Simulation summary

Formula	Symmetry	System	Theory	Density of states within about 0.2 eV of the Fermi level [states/eV per atom]	Spin polarisation near the Fermi level [%]	Largest spin moment on one atom [μB]
Fe$_{6}$CoPt	P4/mmm, no. 123	under biaxial strain of +1.6% in the (100) plane, other dimensions fixed	PW91	0.621	-41.19	2.766